bilayer WS2 on monolayer MoS2 with the stacking sequence AbA/CaC/AbA, atomic planes listed from the bottom, A/B/C for anions, layers strained to share one in-plane unit cell / LDA (remark: not checked against measurements; the LDA lacks long-range dispersion) / interlayer binding energy (per interface) 12.25 meV/Å²
antiparallel bilayer of GaSe sliding from AbbA BaaB to AbbA CbbC stacking, anion positions in capital letters, lowest atomic plane first / LDA (remark: not checked against measurements; the LDA lacks long-range dispersion) / interlayer binding energy (in AbbA BaaB stacking) 8.82 meV/Å²
1L-WS2 on polar 1L-Al2Se3 (α-In2Se3 type), 2×2/√3×√3 interface, twist θ = 30°, polar sheet strained to commensurability, its P toward WS2, contact on its CN = 4 side / r2SCAN+rVV10 (remark: not checked against measurements) / interlayer binding energy 15.21 meV/Å² / interlayer spacing between the facing atomic planes 3.500 Å / electrostatic potential step (vacuum above minus below) 1.922 V / electron transfer from the polar layer to WS2 2.26 ×10¹² cm⁻²
bilayer of WSSe (Se-W-S from the bottom) on MoSSe (Se-Mo-S from the bottom) sliding from AbA BaB to AbA CbC stacking, atomic planes listed from the bottom, A/B/C for anions, layers strained to share one in-plane unit cell / LDA (remark: not checked against measurements; the LDA lacks long-range dispersion) / interlayer binding energy (in AbA BaB stacking) 13.62 meV/Å²
3-layer MoSe2 nanosheet with AbA BaB AbA interlayer registry, anion positions in capital letters, lowest atomic plane first / LDA (remark: not checked against measurements; the LDA lacks long-range dispersion) / interlayer binding energy (per interface) 13.65 meV/Å²
bilayer of PtSSe (S-Pt-Se from the bottom) on H-MoTe2 sliding from AbA BcA to AbA CaB stacking, atomic planes listed from the bottom, A/B/C for anions, layers strained to share one in-plane unit cell / r2SCAN+rVV10 (remark: not checked against measurements) / interlayer binding energy (in AbA BcA stacking) 22.09 meV/Å² / sliding barrier (out of AbA BcA stacking) 32.86 meV per unit cell / sliding barrier per area (out of AbA BcA stacking) 2.975 meV/Å² / sliding barrier (out of AbA CaB stacking) 15.72 meV per unit cell / peak interlayer shear stress (out of AbA BcA stacking) 678 MPa
bilayer of α-In2Se3-type Ga2Se3 (fourfold side down) on α-In2Se3-type Ga2Se3 (fourfold side up) sliding from AcBbA BcCaB to AcBbA CaAbC stacking, anion positions in capital letters, lowest atomic plane first / rev-vdW-DF2 (remark: not checked against measurements; sensitive to the choice of valence shells) / interlayer binding energy 15.85 meV/Å² / peak interlayer shear stress 280 MPa
a bilayer of H-MoSTe (Te-Mo-S from the bottom) on WSe2 sliding from AbA BcB to AbA CaC stacking, sites lettered from the bottom, anions in capitals, strained to a common lattice / optB86b-vdW (remark: not checked against measurements; sensitive to the choice of valence shells) / interlayer binding energy (in AbA CaC stacking) 25.04 meV/Å² / sliding barrier (out of AbA CaC stacking) 18.43 meV per unit cell / sliding barrier per area (out of AbA CaC stacking) 1.934 meV/Å² / sliding barrier (out of AbA BcB stacking) 12.13 meV per unit cell / peak interlayer shear stress (out of AbA CaC stacking) 487 MPa
R-stacked bilayer BN switching from Ab Bc to Ab Ca stacking by interlayer sliding, ε_xx = ε_yy = +2%, atomic planes listed from the bottom, A/B/C for anions and a/b/c for cations / optB86b-vdW (remark: not checked against measurements; sensitive to the choice of valence shells) / interlayer binding energy 23.66 meV/Å² / sliding barrier 4.84 meV per unit cell / sliding barrier per area 0.852 meV/Å² / peak interlayer shear stress 287 MPa
1L-InSe on polar 1L-Ga2Te3 (α-In2Se3 type), commensurate 1×1/1×1 heterobilayer, strain applied to the polar layer, whose dipole points at InSe on its 4-fold coordinated face / r2SCAN+rVV10 (remark: not checked against measurements; rough, as the gap is nearly or fully closed) / interlayer binding energy 15.27 meV/Å² / interlayer spacing between the facing atomic planes 3.320 Å / electrostatic potential step (vacuum above minus below) 0.838 V / electron transfer from the polar layer to InSe 2.30 ×10¹² cm⁻²
a 5-layer stack of MoS2 in AbA CaC AbA CaC AcA stacking, sites lettered from the bottom, anions in capitals / r2SCAN+rVV10 (remark: not checked against measurements) / interlayer binding energy (per interface) 22.19 meV/Å² / electrostatic potential step (vacuum above minus below) 55.5 mV / out-of-plane 2D polarization (positive upward) 0.491 pC/m
parallel bilayer GaS (lower)/SnS2 (upper) under interlayer sliding (initial stacking AbbA BcA, final stacking AbbA CaB), atomic planes listed from the bottom, A/B/C for anions, layers strained to share one in-plane unit cell / LDA (remark: not checked against measurements; the LDA lacks long-range dispersion) / interlayer binding energy (in AbbA BcA stacking) 9.40 meV/Å²
monolayer H-MoTe2 on a polar monolayer of α-In2Se3-type Ga2S3, 1×1 on 1×1 cells, the polar layer strained to fit, the polar layer's dipole away from H-MoTe2, which lies on its sixfold side / rev-vdW-DF2 (remark: not checked against measurements) / interlayer binding energy 21.37 meV/Å² / interlayer spacing between the facing atomic planes 3.200 Å / electrostatic potential step (vacuum above minus below) -1.216 V
antiparallel bilayer of MoSe2 on WSe2 sliding from AbA BaB to AbA CbC stacking, atomic planes listed from the bottom, A/B/C for anions, layers strained to share one in-plane unit cell / rev-vdW-DF2 (remark: not checked against measurements; sensitive to the choice of valence shells) / interlayer binding energy (in AbA BaB stacking) 22.89 meV/Å² / sliding barrier (out of AbA BaB stacking) 28.93 meV per unit cell / sliding barrier per area (out of AbA BaB stacking) 3.075 meV/Å² / sliding barrier (out of AbA CbC stacking) 3.98 meV per unit cell / peak interlayer shear stress (out of AbA BaB stacking) 634 MPa
a parallel bilayer of PtSe2 on SnS2 sliding from AbC AbC to AbC BcA stacking, sites lettered from the bottom, anions in capitals, strained to a common lattice / rev-vdW-DF2 (remark: not checked against measurements; sensitive to the choice of valence shells) / interlayer binding energy (in AbC AbC stacking) 19.16 meV/Å² / sliding barrier (out of AbC AbC stacking) 24.45 meV per unit cell / sliding barrier per area (out of AbC AbC stacking) 2.069 meV/Å² / sliding barrier (out of AbC BcA stacking) 22.88 meV per unit cell / peak interlayer shear stress (out of AbC AbC stacking) 517 MPa
1L-MoS2 on polar 1L-Al2Se3 (α-In2Se3 type), (2×2)/(√3×√3)R30° supercell, polar layer strained to match, polarization pointing away from MoS2 on its octahedral side / r2SCAN+rVV10 (remark: not checked against measurements) / interlayer binding energy 15.55 meV/Å² / interlayer spacing between the facing atomic planes 3.480 Å / electrostatic potential step (vacuum above minus below) -2.084 V / electron transfer from the polar layer to MoS2 2.15 ×10¹² cm⁻²
an antiparallel bilayer of HfS2 sliding from AbC AcB to AbC BaC stacking, at -2% biaxial strain, sites lettered from the bottom, anions in capitals / rev-vdW-DF2 (remark: not checked against measurements; sensitive to the choice of valence shells) / interlayer binding energy 18.72 meV/Å² / sliding barrier 11.22 meV per unit cell / sliding barrier per area 1.031 meV/Å² / peak interlayer shear stress 253 MPa
bilayer of MoSSe (Se-Mo-S from the bottom) on MoSSe (S-Mo-Se from the bottom) sliding from AbA BaB to AbA CbC stacking, anion positions in capital letters, lowest atomic plane first / LDA (remark: not checked against measurements; the LDA lacks long-range dispersion) / interlayer binding energy (in AbA BaB stacking) 13.64 meV/Å²
a bilayer of MoSSe (Se-Mo-S from the bottom) on WSe2 sliding from AbA BcB to AbA CaC stacking, sites lettered from the bottom, anions in capitals, strained to a common lattice / optB86b-vdW (remark: not checked against measurements; sensitive to the choice of valence shells) / interlayer binding energy (in AbA BcB stacking) 24.66 meV/Å² / sliding barrier (out of AbA BcB stacking) 15.46 meV per unit cell / sliding barrier per area (out of AbA BcB stacking) 1.679 meV/Å² / sliding barrier (out of AbA CaC stacking) 15.07 meV per unit cell / peak interlayer shear stress (out of AbA BcB stacking) 450 MPa
vertical stack of monolayer MoS2 (top) and polar monolayer CuGaP2Se6 (bottom), 2×2/1×1 interface, polar sheet strained to commensurability, its P toward MoS2, Cu-side contact / rev-vdW-DF2 (remark: not checked against measurements) / interlayer binding energy 19.23 meV/Å² / interlayer spacing between the facing atomic planes 3.290 Å / electrostatic potential step (vacuum above minus below) 0.164 V
a 3-layer stack of GaS in AbbA BccB CaaC stacking, sites lettered from the bottom, anions in capitals / r2SCAN+rVV10 (remark: not checked against measurements) / interlayer binding energy (per interface) 15.46 meV/Å² / electrostatic potential step (vacuum above minus below) -20.2 mV / out-of-plane 2D polarization (positive upward) -0.179 pC/m
stack of α-In2Se3 (fourfold side up), α-In2Se3 (fourfold side down) and α-In2Se3 (fourfold side down) (bottom to top) in AcBbA BcCaB CaAbC stacking, anion positions in capital letters, lowest atomic plane first / optB86b-vdW (remark: not checked against measurements; rough, as the gap is nearly or fully closed) / interlayer binding energy (per interface) 19.73 meV/Å² / electrostatic potential step (vacuum above minus below) -632.6 mV / out-of-plane 2D polarization (positive upward) -5.601 pC/m
0°-aligned PtSe2-on-HfSe2 heterobilayer shifting laterally from AbC AbC to AbC BcA registry, atomic planes listed from the bottom, A/B/C for anions, layers strained to share one in-plane unit cell / optB86b-vdW (remark: not checked against measurements; sensitive to the choice of valence shells) / interlayer binding energy (in AbC AbC stacking) 23.37 meV/Å² / sliding barrier (out of AbC AbC stacking) 36.22 meV per unit cell / sliding barrier per area (out of AbC AbC stacking) 3.024 meV/Å² / sliding barrier (out of AbC BcA stacking) 6.59 meV per unit cell / peak interlayer shear stress (out of AbC AbC stacking) 615 MPa
a 4-layer stack of WS2 in AbA CaC AcA CbC stacking, sites lettered from the bottom, anions in capitals / r2SCAN+rVV10 (remark: not checked against measurements) / interlayer binding energy (per interface) 22.34 meV/Å² / electrostatic potential step (vacuum above minus below) 0.0 mV / out-of-plane 2D polarization (positive upward) 0.000 pC/m